DFT results

RPBE run on Sn_Al at the Σ3 (112)[1-10] STGB in CsCl-type NiAl, solute coverage of one atom per 0.80 nm² (remark: not checked against measurements) finished: segregation energy from a substitutional site in bulk NiAl (negative if bound) (most stable site) = -0.31 eV